Calculated properties

At the r2SCAN+rVV10 level, Br6PbPmTl (P-31c, no. 163) shows an electron density of states mass of 5.3 m_e, an effective density of conduction states at 300 K of 3e+20 per cm³, a distance to the next conduction band of 0.00 eV, a hole mass of 1.0 m_e, a hole density of states mass of 0.98 m_e and an effective density of valence states at 300 K of 2.4e+19 per cm³.